compound & space group & case & method & result \\
\hline
BeCd$_{2}$ZnTe$_{4}$ & I-4 & - & DFT (PBEsol) & static refractive index n(0) averaged over directions 2.941 \\
BiGaO$_{3}$ & Cm & at 12 GPa & r2SCAN+D3(BJ)-ATM & static refractive index n(0) averaged over directions 2.355 \\
Sn$_{2}$GeSiO$_{8}$ & Cmmm & - & DFT (PBEsol) & static refractive index n(0) averaged over directions 2.086 \\
KNa$_{3}$S$_{2}$ & P-4m2 & - & DFT (PBEsol) & static refractive index n(0) averaged over directions 1.871; optical birefringence (extraordinary minus ordinary) 0.003 \\